DFT results

When O_i near the a-ZrO<sub>2</sub>/a-Al<sub>2</sub>O<sub>3</sub> interface (d = 0.2 Å from interface 2 (a-Al<sub>2</sub>O<sub>3</sub> side), Al_1O_1Zr_2 neighbour shell at q = 0, Al_1Zr_2 at q = -2) is calculated with TASK (remark: one site in one model; a metastable level in HSE06; the same calculation in HSE06 missed its lab check), the ε(0/-1) − E<sub>VBM</sub>, a-ZrO<sub>2</sub> is 1.47 eV.